the 180° domain wall on (010) in polar orthorhombic (Pca21) ZrO2, with the tetragonal pattern kept and the polar layers shifted by half a cell, at +1% biaxial strain across the polar axis by r2SCAN+rVV10 (remark: not checked against measurements) => calculated E$_{g}$ (of a single domain, on the supercell's k-mesh) 4.4 eV, calculated E$_{g}$ (with the walls, on the supercell's k-mesh) 4.4 eV, VBM shift relative to a single domain 0.02 eV, ΔE$_{CBM}$ (vs. single domain) 0.03 eV
wurtzite Al$_{0.75}$Sc$_{0.25}$N with silicon substituted on 6.25% of cation sites and a compensating cation-vacancy concentration of 2.08% of cation sites, (0001) film at -1% biaxial strain, one quasi-random Al32Sc12Si3N48 cell by HSE06 on r2SCAN+rVV10 geometries (remark: this method missed its lab check) => calculated E$_{g}$ (counting any defect levels) 4.0 eV
non-polar orthorhombic HfO$_{2}$ (space group Pbcn) doped with 12.5 cat.% Sc and charge-balanced by oxygen vacancies on 3.12% of oxygen sites, stress-free, one quasi-random Hf28Sc4O62 cell by GGA-PBEsol (remark: not checked against measurements) => calculated E$_{g}$ (counting any defect levels) 4.0 eV
antipolar orthorhombic (Pbca) Hf$_{0.5}$Zr$_{0.5}$O$_{2}$ with Sn on 6.25% of cation sites and uncompensated O vacancies on 3.12% of O sites, stress-free, one quasi-random Hf15Zr15Sn2O62 cell by GGA-PBEsol (remark: not checked against measurements) => calculated E$_{g}$ (counting any defect levels) 2.6 eV
a (110) superlattice of rock-salt SrO and BaO, 2 and 2 cation planes in turn, stress-free, space group Pmmn by DD-PBE0 on r2SCAN+rVV10 geometries (remark: not checked against measurements) => calculated E$_{g}$ 4.3 eV
(Al, Ta) co-doped anatase TiO$_{2}$ (4 Al_Ti + 4 Ta_Ti in 8 f.u.), lowest arrangement found, stress-free, space group P2/c by DD-PBE0 on r2SCAN+rVV10 geometries (remark: not checked against measurements) => calculated E$_{g}$ 6.3 eV
monoclinic (P21/c) Hf0.5Zr0.5O2 with Ga on 12.5% of the cation sites and compensating vacancies on 3.12% of the O sites, clamped to the polar phase's (111) plane at +2% biaxial strain, in its own lowest orientation, one quasi-random Hf14Zr14Ga4O62 cell by DFT-LDA (remark: not checked against measurements) => calculated E$_{g}$ (counting any defect levels) 3.6 eV
polar orthorhombic (Pca21) HfO2, (001) film at +2% biaxial strain, uniform polarization reversal with oxygen crossing the cation planes, through Pbcm by HSE06 on r2SCAN+rVV10 geometries => calculated E$_{g}$ (at the transition state) 5.7 eV
h-BN-like AlN with 25% Y substitution on the cation sublattice, layers constrained to be planar, stress-free, one quasi-random Al36Y12N48 cell by DFT-LDA (remark: the same calculation in HSE06 missed its lab check) => calculated E$_{g}$ (counting any defect levels) 1.6 eV
wurtzite-type Al$_{0.67}$Sc$_{0.33}$N containing 8.33 at.% substitutional phosphorus on an anion basis, stress-free, one quasi-random Al32Sc16P4N44 cell, lowest unconstrained path found for polarization reversal in 48 formula units by HSE06 on r2SCAN+rVV10 geometries => calculated E$_{g}$ (at the transition state) 2.8 eV
Gd-doped rocksalt AlN with 16.7% of the cation sites substituted, stress-free, one quasi-random Al40Gd8N48 cell by r²SCAN (remark: the same calculation in HSE06 missed its lab check; 4f levels left out) => calculated E$_{g}$ (counting any defect levels) 2.7 eV
wurtzite AlN with B on 8.33% of the cation sites, with the dopants filling adjacent basal planes in turn, stress-free, Al44B4N48 cell, uniform polarization reversal through the layered hexagonal structure by HSE06 on r2SCAN+rVV10 geometries => calculated E$_{g}$ (at the transition state) 4.2 eV
rock salt AlN with Mg on 8.33% of the cation sites and Hf on 8.33% of the cation sites, stress-free, one quasi-random Al40Mg4Hf4N48 cell by GGA-PBEsol (remark: the same calculation in HSE06 missed its lab check) => calculated E$_{g}$ (counting any defect levels) 2.1 eV
Al$_{0.75}$Sc$_{0.25}$N (wurtzite), Ga content 8.33% of cation sites, (0001) film at +1% biaxial strain, one quasi-random Al32Sc12Ga4N48 cell by DFT-LDA (remark: the same calculation in HSE06 missed its lab check) => calculated E$_{g}$ (counting any defect levels) 3.2 eV
Sb-doped polar orthorhombic Hf$_{0.5}$Zr$_{0.5}$O$_{2}$ (Pca2₁) with Sb on 12.5% of cation sites and charge-compensating vacancies on 3.12% of O sites, stress-free, one quasi-random Hf14Zr14Sb4O62 cell, lowest unconstrained path found for polarization reversal in 32 formula units by HSE06 on r2SCAN+rVV10 geometries => calculated E$_{g}$ (at the transition state) 3.5 eV
polar orthorhombic (Pca21) HfO2 with Sc on 12.5% of the cation sites and Nb on 12.5% of the cation sites, stress-free, one quasi-random Hf24Sc4Nb4O64 cell, lowest unconstrained path found for polarization reversal in 32 formula units by HSE06 on r2SCAN+rVV10 geometries => calculated E$_{g}$ (at the transition state) 4.5 eV